Computed values

compound & symmetry & functional & result \\
\hline
Ta6PtIn & Pm-3 & r2SCAN & electronic density of states N(E$_F$) with SO coupling 1.11 per eV per atom \\
BiSnTe2 & Cmcm & r2SCAN+rVV10 & electronic density of states N(E$_F$) with SO coupling 0.37 per eV per atom \\
HfCo$_7$ & P4/mmm & r2SCAN & electronic density of states N(E$_F$) with SO coupling 0.57 per eV per atom; cohesive energy with SOC 4.81 eV/atom \\
FeB-type YPt & Pnma & r2SCAN & electronic density of states N(E$_F$) with SO coupling 0.59 per eV per atom; cohesive energy with SOC 5.93 eV/atom \\
Mg$_3$PdPt$_2$ & P4/mmm & r2SCAN & electronic density of states N(E$_F$) with SO coupling 0.21 per eV per atom \\
Sr3Ir2In2 & Pbcm & r2SCAN & electronic density of states N(E$_F$) with SO coupling 0.44 per eV per atom \\
Y4SbTe3 & I4/mmm & r2SCAN+rVV10 & electronic density of states N(E$_F$) with SO coupling 0.49 per eV per atom \\
La3Pt4Ga7 & C2/m & r2SCAN & electronic density of states N(E$_F$) with SO coupling 0.48 per eV per atom \\
La$_3$Pd$_2$Sb$_4$ & C2/m & r2SCAN+rVV10 & electronic density of states N(E$_F$) with SO coupling 0.33 per eV per atom \\
Zr$_3$TaS$_8$ & R$\bar{3}$m & r2SCAN+rVV10 & electronic density of states N(E$_F$) with SO coupling 0.33 per eV per atom; cohesive energy with SOC 5.77 eV/atom \\
Ce$_2$ReN$_3$ & Immm & r2SCAN & electronic density of states N(E$_F$) with SO coupling 0.59 per eV per atom \\
Ta$_5$Au & Cmmm & r2SCAN & electronic density of states N(E$_F$) with SO coupling 0.91 per eV per atom \\